DFT results

Si(100)-(2×1), with one H on each dimer atom, etch step (*O)(*Si)(*SiH)SiH + H(g) → (*O)(*Si)SiH2 + *SiH• (H• breaking the Si-Si dimer bond; O inserted in one of its back bonds), 1.18 nm² cell | r²SCAN+rVV10 | length of the Si–H bond formed in the reaction, in the product geometry: 1.49 Å